According to r2SCAN, LaAuO2 (R-3m) has a VB1–VB2 splitting of 0.00 eV.
At the r2SCAN+rVV10 level, CsCl-type IRb (No. 221) shows a VB1–VB2 splitting of 1.02 eV.
According to r2SCAN, Ag2CdS4Si (No. 121) has a VB1–VB2 splitting of 0.47 eV.
According to r2SCAN, B2Ga2O7Rb2 (No. 14) has a VB1–VB2 splitting of 0.00 eV.